Calculated properties

DD-PBE0 on HSE06 geometries run on magnesium monoxide (MgO) [Fm-3m], Nb_{Mg} center, charge +2, spin 1/2, about D4h symmetry finished: total spin population on the Mg atoms = 0.01 electrons, total spin population on the Nb atoms = 0.77 electrons, total spin population on the O atoms = 0.22 electrons